First-principles data

## Sr4BiBr5 [C2/m], (100) surface, 9.2 Å film
DFT-LDA results
computed E_g: 1.35 eV

## MnHg2MgTe4 [P-4m2, no. 115]
HISS results
computed E_g: 1.32 eV

## Sr2NH [R-3m, no. 166]
WC results
computed E_g: 1.76 eV

## In3Ga2P5 [Imm2]
HSE results
computed E_g: 1.69 eV

## SnGaPt4(101) surface [P4/mmm, no. 123], 6.8 Å film
HSE results
computed E_g: 0.00 eV

## RhRb3H6 [Fm-3m, no. 225]
MS0 results
computed E_g: 3.73 eV

## InPtRhSc(100) surface [I-4m2, no. 119], 10.7 Å film
HSE results
computed E_g: 0.00 eV

## Nb3Co4Ag [C2/m]
HSE results
computed E_g: 0.00 eV

## InNiY(10-10) surface [P-62m, no. 189], 12.7 Å film
HSE results
computed E_g: 0.00 eV

## YZr2N3 [I4/mmm], (001) surface, 7.0 Å film
HSE results
computed E_g: 0.00 eV

## MoNiO4(110) surface [Cmcm, no. 63], 14.1 Å film
PBEsol+DMFT results
computed E_g: 0.57 eV
measured: bulk MoNiO4 (C2/m): band gap 2.0 eV

## Al3PAs2 [C2]
HSE results
computed E_g: 1.97 eV

## Zn4Pd3Mg2(010) surface [C2/m, no. 12], 7.8 Å film
HSE results
computed E_g: 0.00 eV

## Cu3Au-type Pt3Ti(311) surface, 3.5 Å film
r2SCAN+SOC results
computed E_g: 0.00 eV

## Mg2C3 [C2/m], (100) surface, 4.7 Å film
N12-SX results
computed E_g: 2.37 eV

## CdIn2GeAs4 [I-42m]
HSEsol results
computed E_g: 0.29 eV

## Ni4SrP2 [Cmmm, no. 65]
HSE results
computed E_g: 0.00 eV

## Sc2GeN(11-20) surface [P6_3/mmc, no. 194], 8.0 Å film
optPBE-vdW results
computed E_g: 0.00 eV

## Zn3Au2Sc2(100) surface [C2/m, no. 12], 13.2 Å film
HSE results
computed E_g: 0.00 eV

## SnIrHf(110) surface [F-43m, no. 216], 11.1 Å film
GGA-PBEsol results
computed E_g: 0.00 eV

## TaCs2I6(111) surface [Fm-3m, no. 225], 13.1 Å film
r²SCAN results
computed E_g: 0.00 eV

## NiPt5Ge3 [Amm2, no. 38]
HISS results
computed E_g: 0.00 eV

## β-PbO2 [P42/mnm], (100) surface, 10.0 Å film
GW (G0W0@r2SCAN) results
computed E_g: 1.37 eV
measured: bulk PbO2 (β, P42/mnm): optical gap 1.7 eV

## MoNb8, slab model of the (110) surface, about 14 Å thick, with Ti for the outermost Nb
HSE results
computed E_g: 0.00 eV